(11-20) Co3Ge2 surface [P-6m2, hexagonal], 7.8 Å film by DFT (PBE) -> net moment 0.46 μB/atom
HfNb3S8 [P-3m1, trigonal], 2D sheet, 2 layers by optB88-vdW -> density of states within about 0.2 eV of the Fermi level 0.458 states/eV per atom